GGA-PBEsol run on V3Mo8 (C2/m, No. 12) finished: lowest Γ-point phonon frequency excluding acoustic modes (imaginary reported as negative) = 92.66 cm⁻¹
EAM (force field) run on WCo3Al2 (P4/mmm) (remark: doubtful: it relaxed to a cell whose proportions differ from the given one's by over 8%) finished: lowest Γ-point phonon frequency excluding acoustic modes (imaginary reported as negative) = 86.11 cm⁻¹
PET-OMat-S (machine-learned potential) run on CaCo4Sn6 (I-42m) finished: lowest Γ-point phonon frequency excluding acoustic modes (imaginary reported as negative) = 60.55 cm⁻¹
Stillinger-Weber (force field) run on ordered Cd0.2Hg0.6Zn0.2Te (R3m, No. 160) finished: lowest Γ-point phonon frequency excluding acoustic modes (imaginary reported as negative) = 22.82 cm⁻¹
EAM (force field) run on Fe2CoPdNi2 (C2/m) finished: lowest Γ-point phonon frequency excluding acoustic modes (imaginary reported as negative) = 81.41 cm⁻¹
PET-MAD-S 1.6 (machine-learned potential) run on ordered Cs0.2Rb0.8Br (Immm, No. 71) finished: lowest Γ-point phonon frequency excluding acoustic modes (imaginary reported as negative) = 28.59 cm⁻¹
r²SCAN run on Ti4TaFe5 (P4/mmm, No. 123) (remark: doubtful) finished: lowest Γ-point phonon frequency excluding acoustic modes (imaginary reported as negative) = 65.88 cm⁻¹
PET-OMat-S (machine-learned potential) run on MnCo3 (P-6m2, No. 187) finished: lowest Γ-point phonon frequency excluding acoustic modes (imaginary reported as negative) = 120.7 cm⁻¹
PET-OMAD-S (machine-learned potential) run on Y6Rh5Cu (Cmmm) finished: lowest Γ-point phonon frequency excluding acoustic modes (imaginary reported as negative) = 65.55 cm⁻¹
PET-OMat-S (machine-learned potential) run on CrAsTe (P213, No. 198) finished: lowest Γ-point phonon frequency excluding acoustic modes (imaginary reported as negative) = 76.81 cm⁻¹
MEAM (force field) run on MnFeNi2 (Pmmm, No. 47) (remark: not the ground state) finished: lowest Γ-point phonon frequency excluding acoustic modes (imaginary reported as negative) = 125.1 cm⁻¹
PET-MAD-S 1.6 (machine-learned potential) run on Ca2Pd6Sb (C2/m, No. 12) finished: lowest Γ-point phonon frequency excluding acoustic modes (imaginary reported as negative) = 63.74 cm⁻¹
GAM run on ZrAu2Ga (Fm-3m, No. 225) finished: lowest Γ-point phonon frequency excluding acoustic modes (imaginary reported as negative) = 98.24 cm⁻¹
PET-OMAD-S (machine-learned potential) run on Cd2HgSe2Te (Imm2, No. 44) finished: lowest Γ-point phonon frequency excluding acoustic modes (imaginary reported as negative) = 21.25 cm⁻¹
EAM (force field) run on WPtAu (P4/nmm, No. 129) (remark: doubtful: it relaxed to a cell whose proportions differ from the given one's by over 8%) finished: lowest Γ-point phonon frequency excluding acoustic modes (imaginary reported as negative) = 44.27 cm⁻¹
GGA-PBEsol run on CaLa4N4 (I4/m) finished: lowest Γ-point phonon frequency excluding acoustic modes (imaginary reported as negative) = 90.98 cm⁻¹